1. Mn2CoRu (Imm2): DFT-r2SCAN field gradient Vzz (Co) -1.40 ×10²¹ V/m², field gradient's asymmetry (Co) 0.29, quadrupole coupling size (Co) 14.2 MHz, highest NQR line (Co) 3.01 MHz, field gradient Vzz (Ru) -2.30 ×10²¹ V/m², field gradient's asymmetry (Ru) 0.58
2. La2MgNiBi (P4/mmm): r2SCAN+rVV10 field gradient Vzz (Bi) -3.24 ×10²¹ V/m², field gradient's asymmetry (Bi) 0.00, quadrupole coupling size (Bi) 33.1 MHz, highest NQR line (Bi) 5.51 MHz